Formula, Symmetry, System, Method, Remark, Result
Ba4Mg5La, P4/mmm, -, SevenNet-0 (machine-learned potential), -, formation energy -0.06 eV per atom
Ga3Al2P5, Imm2, "(1 0 0) face, 7.7 Å thick film", DFT-LDA, -, ionization potential 5.72 eV
Mn2Ta2O7, C2/m, "(0 1 0) face, 8.9 Å thick film", r2SCAN+rVV10, not the ground state, electron affinity 2.98 eV
Ag4HgGe2S7, Cc, "silver-site calcium (site 4 of 4), 1 in every 8 substituted", r2SCAN meta-GGA, -, substitution energy -2.84 eV